crystal; space group; system; functional; remark; formation energy [eV]
Sn3GeSi8; P3m1; neutral Sn-on-Si antisite (site 8 of 8), 48-atom cell, from the pure elements; HSE06; doubtful: it includes the strain energy of another functional's geometry; 0.63
tetragonal CaLa2SbN; P4/mmm; neutral La vacancy, 30-atom simulation cell, with respect to the elemental phases; HSE06; doubtful: it includes the strain energy of another functional's geometry; 0.27
trigonal Pd2NiTe6; P-31m; neutral Te vacancy, 27-atom simulation cell, with respect to the elemental phases; rev-vdW-DF2; doubtful: it includes the strain energy of another functional's geometry; 1.51
tetragonal Cs2V5O13; I4mm; neutral O vacancy (site 1 of 4), 40-atom simulation cell, with respect to the elemental phases; r²SCAN; -; 4.16